Compound	Space group	Case	Theory	Remark	Result
aqueous [Hg(NO3)2(H2O)4]	-	distorted octahedral, singlet, ligand bound by 2 O; ligand, in any protonation state: nitrate	ωB97M-V/SMD//B3LYP-D4 with no outer waters	-	IAO charge on Hg 1.52 e; average IAO charge per NO3 ligand -0.86 e; mean net charge per inner-sphere water molecule in the intrinsic atomic orbital basis 0.05 e; partial charge on the most positive H atom from intrinsic atomic orbital analysis 0.433 e
β-Si3N4	P63/m	nearest-neighbor C_{N}–C_{Si} pair, lowest formation energy configuration for each q	HSE06	its two charges lie on unlike sites or axes; not checked against measurements	acceptor ionization energy (0/−) 2.26 eV; pressure dependence of the (0/-1) level above EV, d(ET − EV)/dP 38 meV/GPa; pressure dependence of the (0/-1) level depth below EC, d(EC − ET)/dP -24 meV/GPa
Ga3AlP4	P-43m	Y_{Al} defect, atomically ordered alloy, each species in equilibrium with its pure elemental phase	r2SCAN with HSE06 band edges	not checked against measurements	formation energy (EF = Eg/2) 0.31 eV; favoured charge state with the Fermi energy at the middle of the band gap 0.00 e
α-quartz SiO2(10-10) with 7.6 vicinal silanols per nm²	-	etch step (*O)SiF3 + HF(g) → *OH + SiF4(g) (HF breaking the last Si-O back bond; once the site has reacted with 2 HF), 1.31 nm² cell	HSE06-D3(BJ)//r2SCAN+rVV10	not checked against measurements	adsorption energy ΔE_ads of the unreacted species (more negative = more strongly bound) -0.56 eV; relative energy of the separated products (separated reactants = 0) -0.19 eV; E(adsorbed products) − E(separated reactants) -0.48 eV; desorption energy of the gas-phase product 0.28 eV
α-GaN	-	nearest-neighbor B_{Ga}–Mn_{Ga} pair, charge +2, spin 1, about Cs symmetry, nucleus: Ga with 4 N at 1.94 to 2.02 Å, 3.18 Å from the atom with the most spin, mean of 2 alike	HSE06	-	CQ(⁶⁹Ga) 18.3 MHz; EFG asymmetry parameter η 0.23; N↑ − N↓ in the atom's Voronoi cell 0.006 electrons; s-projected spin magnetization within the atom's PAW sphere 0.003 electrons; atomic p spin population ρp (PAW sphere) 0.005 electrons
elementary step CF3CHO* → CF3CO* + H* on N-covered Ir(111) with 3.9 preadsorbed N atoms per nm²	-	A = 1.03 nm²	RPBE//rev-vdW-DF2	any barrier to entering the layer is left out	apparent activation barrier, referenced to the gas-phase reactant 0.48 eV
amorphous SiO_x network with stoichiometry x = 1.5 (represented by Si44O66)	-	reaction Si-Si + H2 → Si-H + H-Si of one molecule with one Si-Si bond, arithmetic mean across 2 typical bonds	r2SCAN+rVV10	this method missed its lab check on reaction energies; the glass is a bond-switching model	net reaction energy E_rxn (reference: molecule in vacuum and empty glass matrix, negative values favorable) 0.55 eV
NH2 adsorbed on Ru(10-15) precovered with 2.4 Me-amd per nm²	-	1.69 nm² cell, Me-amd: N,N'-dimethylacetamidinate	RPBE//rev-vdW-DF2	the same calculation in rev-vdW-DF2 missed its lab check on clean surfaces; the clean surface's cell may differ in width	weakening of adsorption relative to the clean surface (positive if weaker) 0.95 eV